{"formula": "Au3Pt", "sg": "Pmmm", "case": "(110) face, 9.3 Å thick film", "xc": "TM", "remark": "doubtful: it includes the strain energy of another functional's geometry", "surface energy [J/m²]": 1.42}
{"formula": "Ir3Ta", "sg": "R-3m", "case": "Nb atom occupying a Ta lattice site (site 1 of 2), substituted fraction x = 1/12", "xc": "DFT-HSE06", "density of states within about 0.4 eV of the Fermi level [states/eV per atom]": 0.287}
{"formula": "Ni2PdZn3", "sg": "P4/mmm", "case": "(110) face, 5.9 Å thick film", "xc": "GAM", "remark": "doubtful", "density of states within about 0.2 eV of the Fermi level [states/eV per atom]": 0.407}
{"formula": "Sc3P", "sg": "Pnma", "case": "(010) surface, 12.4 Å film", "xc": "DFT-r2SCAN", "work function [eV]": 3.21}
{"formula": "Al2CrMnRh4", "sg": "P4/mmm", "case": "W atom occupying a Cr lattice site, substituted fraction x = 1/4", "xc": "N12", "remark": "doubtful: it includes the strain energy of another functional's geometry", "substitution energy [eV]": 0.26}
{"formula": "Al4CuTi5", "sg": "P4/mmm", "xc": "DFT-r2SCAN", "lattice constant a [Å]": 2.809, "lattice constant c [Å]": 19.82}
{"formula": "AlFeMn", "sg": "P4/nmm", "xc": "MACE-MPA-0 (machine-learned potential)", "shear modulus (Hill average) [GPa]": 84.52, "Young's modulus (Hill average) [GPa]": 205.5, "elastic constant C11 [GPa]": 177.4, "elastic constant C12 [GPa]": 72.49, "elastic constant C13 [GPa]": 97.79, "elastic constant C33 [GPa]": 203.4}
{"formula": "AsGa5N4", "sg": "R3m", "case": "P atom occupying a N lattice site (site 2 of 4), substituted fraction x = 1/16", "xc": "DFT (LDA)", "remark": "doubtful: it includes the strain energy of another functional's geometry", "substitution energy [eV]": 1.78}
{"formula": "NbPRh", "sg": "Pnma", "xc": "DFT-r2SCAN", "volume [Å³ per atom]": 14.2}
{"formula": "Se3Sn2", "sg": "R-3c", "case": "(0001) face, 13.0 Å thick film", "xc": "r2SCAN+D3(BJ)", "ionization potential [eV]": 5.04}
{"formula": "Mo3Ta2", "sg": "P4/mmm", "case": "(101) face, 12.5 Å thick film", "xc": "DFT-HSE06", "work function [eV]": 3.60}
{"formula": "Hf2S4Se2Ta", "sg": "C2/m", "case": "free-standing 2D crystal, layer count 2", "xc": "rVV10", "density of states within about 0.2 eV of the Fermi level [states/eV per atom]": 0.361}